crystal  space group  case  theory  remark  result
Ir(111) (clean)  -  band of the bend of CH bonded to two C, Ir and Pt (mixed with the C-C stretch of CH bonded to two C, Ir and Pt; C-C stretch of C bonded to three C and Pt; the highest in wavenumber of 5 such; one mode per cell) at the reacting site after the step Pt(MeCp)Me3 → C9H15Pt* + H* (Pt(MeCp)Me3 dissociates at a C-H bond of the ring's methyl), 1.0 nm² supercell  GGA-PBEsol  not checked against measurements; the product may have lower forms  IR intensity per cell with the field normal to the surface 0.0 km/mol
Si(111), with one OH on each top Si atom  -  band of the O-H stretch of OH bonded to Hf and Si (2 modes per cell) at the reacting site after the step O-H* + HfCl4 → O-HfCl3* + HCl, 1.2 nm² cell  GGA-PBEsol  an idealized termination; the product may have lower forms  intensity-weighted average harmonic wavenumber 3550 cm-1
intermediate in the aqueous cleavage of the Si-H bond of Si(SiH3)3-H (a cluster model of silicon) by F⁻  -  1 further explicit water, etchant at 1 mol/L, associative path; at this point: adduct  B3LYP-D4/C-PCM  -  d(Si–H) for the bond to the leaving group 1.494 Å; silicon–fluorine distance in the new bond 1.871 Å; new bond–leaving group bond angle 87 degrees
(100) surface of Si0.5Ge0.5 in the 2×1 reconstruction with one H at each end of every dimer  -  etch step (*Ge)(*Si)Ge(OH)2 + H2O(g) + H2O(g) → (*Ge)Ge(OH)3 + *SiH + H2O(g) (H2O breaking the Ge-Si back bond, with a second H2O as the proton's relay; once the site has reacted with 1 H2O), reacting Ge with initial Ge–O 1.79, 1.80 Å, Ge–Si 2.40 Å and Ge–Ge 2.44 Å, 2.40 Å bond cleaved, 1.22 nm² supercell  r2SCAN+rVV10  this method missed its lab check on barriers; a lower path may exist; one random arrangement of the alloy  activation energy Ea with respect to the adsorbed reactant state 2.20 eV; relative TS energy (separated reactants = 0) 1.13 eV; reverse barrier from the adsorbed products 1.45 eV
zinc-blende GaSb  F-43m  vacancy of Sb, net spin 1 μB at charge 0 and 0 μB at charge -1  HSE06 + one-dimensional multiphonon theory  one charge is never the lowest (negative U); the same atoms are lower as another defect; one vibration describes it poorly; from an extrapolated curve; near or past the s-wave limit, so it only shows fast capture; such values missed their lab check badly, and real capture can be far faster  direct multiphonon hole capture cross-section at room temperature, charge state -1 2.8e-13 cm²; direct multiphonon hole capture cross-section at 150 K, charge state -1 6.5e-13 cm²; direct multiphonon hole capture cross-section at 450 K, charge state -1 1.6e-13 cm²; Cp (300 K, direct multiphonon capture, defect charge q = -1 before capture) 4.8e-06 cm³/s; activation energy of the hole capture cross section near 300 K for charge state -1 -0.03 eV
AlN(0001) with a 3:4 F:top-layer Al ratio, after substitution of 4.0 N nm⁻² by 3 F apiece  -  removal of one surface atom as AlF3(g), surface unit cell of 1.00 nm²  HSE06//r2SCAN+rVV10  not checked against measurements; a rebuilt layer, which a real surface needn't reach; an upper bound; the polar slab has an unscreened field  removal energy at the easiest site found, with any ligands taken from the surface 2.67 eV
•Ge≡Ge3 defect near the Al2O3/Ge(001) interface  -  0.7 Å into the Ge from interface 1, the upper (001) face of Ge against Al2O3, total charge 0, reaction: Ge-H → H in one of that atom's back bonds  r2SCAN + transition-state theory with a kT/h prefactor  one path at one site in one model; a route with other bond changes is lower; not checked against measurements  log10 of the ZPE-corrected forward rate constant in s⁻¹ at 125 °C 0.8; log10 of the ZPE-corrected forward rate constant in s⁻¹ at 400 °C 6.0; log10 of the ZPE-corrected reverse rate constant in s⁻¹ at 125 °C 7.2; log10 of the ZPE-corrected reverse rate constant in s⁻¹ at 400 °C 9.8
antipolar orthorhombic (Pbca) ZrO2 with Ga on 6.25% of the cation sites and compensating vacancies on 1.56% of the O sites  -  clamped to the polar phase's (111) plane at +2% biaxial strain, in its own lowest orientation, one quasi-random Zr30Ga2O63 cell  r²SCAN  not checked against measurements  shortest pseudocubic lattice parameter 5.085 Å; intermediate pseudocubic lattice constant 5.135 Å; longest pseudocubic lattice constant 5.290 Å
luzonite Ga0.75Al0.25As  -  P_{Al} center, alloy with an ordered atomic arrangement  G0W0 from r2SCAN + r2SCAN relaxation energies  a charge may not be stable; not converged with the cell's size; not checked against measurements  acceptor ionization energy (−/0) 1.85 eV
amorphous InZnO_x (In/Zn = 1/2)  -  Zn atom (bonded to 5 O; 3.65 Å from the defect) at interstitial H (charge -1; as H on metal; nearest metals Zn at 1.8 Å, In at 1.9 Å, In at 2.3 Å, Zn at 2.8 Å and Zn at 3.2 Å)  r²SCAN  such values missed their lab check; a learned potential made the glass; usually not the lowest form at this charge; includes a lasting rearrangement of the glass  ⁶⁷Zn NQCC (C_Q) 16.6 MHz; ηQ 0.83
tetragonal ZrSiO4  I4_1/amd  V_{O}-V_{O} complex, charge -2, atom: O with 1 Si at 1.59 Å and 1 Zr at 2.02 Å, 4.3 Å from the defect  PBEsol ΔSCF on r2SCAN geometries  such values missed their lab check  ΔEB(O 1s) relative to the perfect crystal -1.20 eV
first saddle point for oxidation of the Ga-As bond of Ga(OH)2(H2O)-AsH2, a cluster model of GaAs, by H2O2 in water  -  1 further explicit water, etchant at 1 mol/L, multistep oxidation; at this point: Ga-O forms and Ga-O breaks  ωB97M-V/SMD//B3LYP-D4  -  Wiberg bond index of the Ga–As bond to the leaving group 1; IAO charge on the central Ga atom 1.02 e; IAO partial charge of the leaving arsenic atom -0.08 e; Wiberg bond index (WBI) for the incipient Ga–O bond 0.30
zinc-blende GaP  F-43m  Sb on Ga's site, net spin 1 μB at charge +1 and 0 μB at charge 0  r²SCAN  other motions may carry the capture; such barriers missed their lab check, and real ones can be far lower  Marcus activation energy for electron capture by the defect in charge state +1 0.29 eV
initially bare Au(100), after adsorbing 11.9 F per nm²  -  reaction F(g) → F(surface), 1.34 nm² cell  RPBE//r2SCAN+rVV10  r2SCAN+rVV10 missed its lab check; a rebuilt layer, which a real surface needn't reach  average reaction energy from zero to this coverage -2.39 eV
the intermediate in the aqueous cleavage of the Si-O bond of Si(CH3)2(OH)-OSiH3 (a cluster model of a low-k organosilicate) by HF2⁻ with NH4⁺  -  3 further explicit waters, etchant at 1 mol/L, its parts already together, associative path; at this point: adduct  ωB97M-V/SMD//B3LYP-D4  -  Wiberg bond index of the Si–O bond to the leaving group 0.48; IAO charge on the central Si atom 1.69 e; IAO partial charge of the leaving oxygen atom -1.01 e; Wiberg bond index of the newly formed Si–F bond 0.39
amorphous In-Ga oxide (In:Ga = 1:5)  -  O atom (neighbours Ga at 1.81 Å (which has 4 O), Ga at 1.86 Å (4 O), Ga at 1.93 Å (5 O)), defect-free, quenched sample 5  r²SCAN  not checked against measurements; a learned potential made the glass  O 1s XPS binding energy shift (initial-state approximation) referenced to the mean of all O sites in the defect-free film -0.14 eV
BAs (F-43m) with Sn on 6.25% of the B sites (2.3×10²¹ cm⁻³)  -  periodic array of neutral dopants, at the undoped r2SCAN lattice, no spin-orbit coupling  LAK on r2SCAN geometries  the same calculation in HSE06 missed its lab check  calculated Eg(charged) − Eg(neutral) for the undoped host with as many extra electrons in jellium -0.019 eV; conductivity effective mass of the undoped host with an equal electron concentration in jellium 0.419 m₀; unscreened plasma energy Ep of the undoped host with an equal conduction-electron density on a uniform positive background 2.74 eV
tungstenite (WS2)  P6_3/mmc  H_{i}-Mo_{W} complex, 2H polytype, lattice fixed to experiment, defect charge 0, point group Cs  GGA-PBEsol  -  bond length r(H–S) in the defect centre 1.452 Å
CH3CCH3(ads) → CH3CCH2(ads) + H(ads) on Al-terminated NiAl(100)  -  -  RPBE//rev-vdW-DF2  -  activation energy from the adsorbed reactant 1.07 eV
amorphous carbon-doped silicon oxide (SiCOH) with a methyl/Si molar ratio of unity (represented by Si22C22O33H66)  -  reaction Si-CH3 + CH3OH → Si-OCH3 + CH4 of one molecule with one Si-CH3 bond, attack at the Si of one SiO2C2 unit, 1.86 Å bond taken as typical, leaving C attached to 3 H and 1 Si at 110°, 111° and 112° to this bond  r2SCAN+rVV10  not checked against measurements; the glass is a bond-switching model  energy of the molecular precursor state relative to the gas-phase molecule plus the empty glass -0.30 eV
hydroxylated beta-Ga2O3 (010) surface with 5.8 terminal and 5.8 bridging OH groups per square nanometre  -  reaction O-H* + In(acac)3 → O-In(acac)2* + Hacac (first ligand exchange), surface cell area 1.37 nm²  r2SCAN+rVV10  -  difference in zero-point energy between the separated products and the separated reactants (products minus reactants) -0.01 eV
ZnO  -  In_{Zn}-Ag_{Zn} complex, lowest formation energy configuration for each q  HSE  not checked against measurements  shift of the defect formation energy on -1.5% hydrostatic volume change, q = +1, Fermi level pinned at the valence band maximum 202 meV; shift of the defect formation energy on +1.5% hydrostatic volume change, q = +1, Fermi level pinned at the valence band maximum -197 meV; E_form(ε_biax = -2%) − E_form(ε_biax = 0), (001) plane, q = +1, EF = EV 405 meV; E_form(ε_biax = +2%) − E_form(ε_biax = 0), (001) plane, q = +1, EF = EV -433 meV; strain-induced shift in formation energy for the lowest-energy defect orientation, uniaxial stress along [100], -1% strain, q = +1, EF = E_VBM 54 meV; strain-induced shift in formation energy for the lowest-energy defect orientation, uniaxial stress along [100], +1% strain, q = +1, EF = E_VBM -76 meV
amorphous In2O3  -  O atom (bonded to 3 In; 3.62 Å from the defect) at interstitial H (charge +1; as a hydroxyl; nearest metals In at 2.5 Å, In at 2.6 Å, In at 2.6 Å, In at 3.0 Å and In at 3.4 Å)  LAK on r2SCAN geometries  such values missed their lab check; a learned potential made the glass  ¹⁷O quadrupole coupling constant (C_Q) 4.44 MHz
subsurface interstitial F in stepped Mo(321)  -  F coverage 10.8 atoms/nm² (6 per cell), most weakly bound atom at its most stable subsurface site within 2.15 Å of the surface, the rest staying adsorbed  rev-vdW-DF2  -  largest shift in a host atom's position caused by all fluorine atoms in the cell 0.88 Å; energy cost of the host-lattice distortion caused by all F atoms in the cell together 3.13 eV
bilayer of α-In2Se3-type Al2Te3 (fourfold side down) in AbBcA BaAcB stacking  -  sites labeled bottom to top, uppercase for anions and lowercase for cations  optB86b-vdW  not checked against measurements; rough, as the gap is nearly or fully closed; sensitive to the choice of valence shells  vertical distance between the nearest atomic planes of adjacent layers 3.438 Å
interstitial O near the a-HfO2/a-InGa3Zn2O8 interface  -  6.3 Å into the amorphous InGa3Zn2O8 from interface 1, bonded to 1 Ga + 1 O at charge +1, bonded to 1 Ga + 1 In + 2 Zn at charge -2  HISS  one site in one model; a metastable level in HSE06; includes a wider rearrangement of the stack; the defect moves or rebonds away from this site; not converged with the cell's size; its depth differs with its charge; the same calculation in HSE06 missed its lab check  -1/-2 trap level above the valence band edge of amorphous InGa3Zn2O8 1.89 eV
elementary step Al(CH2CHCH2)I* + * → AlI* + CH2CHCH2* on Al-terminated Ni2Al3(10-11)  -  -  r2SCAN+rVV10//rev-vdW-DF2  this method puts whole depositions too far uphill  surface reaction energy ΔE, each adsorbate in its own cell -0.18 eV
the gas-phase reaction MoO2Br2 + Si(NH2)4 → MoO2(NH2)Br + SiBr(NH2)3  -  second reactant: a molecular model of an amino group; surface modeled: silicon nitride  transition-state theory with Eckart tunneling on ωB97M-V//ωB97X-D3(BJ) (ωB97X-V for some structures)  not checked against measurements; the pair has a much lower bound form, so the molecule may stay on the site instead; another of the model's groups binds in the highest saddle, which may lie too low; a lower saddle may exist; overstated, as the saddle lies below the reactants  base-10 logarithm of the high-pressure-limit probability of reaction per collision at 100 °C -6.1; base-10 logarithm of the high-pressure-limit probability of reaction per collision at 200 °C -6.4; base-10 logarithm of the high-pressure-limit probability of reaction per collision at 300 °C -6.5; base-10 logarithm of the high-pressure-limit probability of reaction per collision at 400 °C -6.6
a-InGaZnO4 with OH coverage of 6.9 nm⁻²  -  C atom (in C8H19N2Ta; bonded to 3 H and C; one of 5 alike) of the adsorbed product of the step O-H* + O-Ta(NtBu)(NEt2)2* → (O)2Ta(NtBu)(NEt2)* + HNEt2 (earlier: Ta(NtBu)(NEt2)3 binds at O-H and loses NEt2 as HNEt2), adsorption density 0.86 nm⁻²  r2SCAN+rVV10  one small patch, and a learned potential made the glass; the surface is metastable, as it has a lower form; the product may have lower forms  internuclear distance of the carbon-hydrogen bond 1.09 Å; bond length d(C-C) 1.53 Å; height above the topmost non-hydrogen atom of the adsorbate-free surface 2.9 Å
amorphous In-Zn oxide (In:Zn = 1:1)  -  O atom (bonded to 2 In and 2 Zn at 1.94 to 2.27 Å), defect-free, quenched sample 5  r2SCAN with semicore states  such values missed their lab check; a learned potential made the glass; the sign means little, as η is near 1  ¹⁷O quadrupole coupling constant (C_Q) -0.86 MHz
reaction Co(iPr-dad)2* → Co(CH3CH(CH3)NCHCNCH(CH3)CH3)(iPr-dad)* + H* on Si-terminated CoSi2(111) precovered with 5.4 Cl per nm²  -  1.49 nm² cell, iPr-dad: 1,4-diisopropyl-1,4-diazabutadiene  harmonic transition-state theory on optB88-vdW//rev-vdW-DF2  the same calculation in rev-vdW-DF2 missed its lab check on clean surfaces' barriers; the barrier may be too high, as the path starts above the reactants' lowest state; may be too fast, as any rise to the separated fragments isn't counted  log10 of the forward rate constant in s⁻¹ at 200 °C 2.1; log10 of the forward rate constant in s⁻¹ at 300 °C 4.1; log10 of the forward rate constant in s⁻¹ at 400 °C 5.5
amorphous SiOCN network in which 11% of the atoms are hydrogen (simulation cell Si40O40N18C10H14)  -  reaction Si-N + HBr → Si-Br + H-N of one molecule with one Si-N bond, one typical site, r(Si–N) = 1.73 Å, CN of attacked Si = 3 O + 1 N, CN of leaving N = 3 Si, θ(Si–N–Si) = 115°, 122° from the reacting bond  r2SCAN+rVV10  the glass is a bond-switching model; the highest of 2 saddles  zero-point vibrational energy (ZPVE) correction to the saddle-point energy relative to the free molecule and the gas-free glass 0.03 eV